| crystal | space group | case | measured | method | result |
|---|---|---|---|---|---|
| Zr2Co2BiSb | R3m | - | - | PBE | bulk modulus 127 GPa |
| W2CuAl5 | P4/mmm, No. 123 | (110) biaxial strain, ε = +0.8% | - | PET-MAD-S 1.6 (machine-learned potential) | volume 14.7 Å³ per atom |
| Ni | - | - | shear modulus 73 GPa (approximate, depends on sample preparation), Young's modulus 210 GPa (fcc), C11 250 GPa (rounded values) | AM05 | density of states within about 0.2 eV of the Fermi level 1.710 states/eV per atom; mean Fermi velocity 2.781 10⁵ m/s; spin polarisation near the Fermi level -80.32 %; shear modulus (Hill average) 109.6 GPa; Young's modulus (Hill average) 283.4 GPa; elastic constant C11 317.1 GPa |
| SnWO5 | Cc, No. 9 | external pressure of 6 GPa | - | LDA | theoretical smallest direct gap 1.587 eV |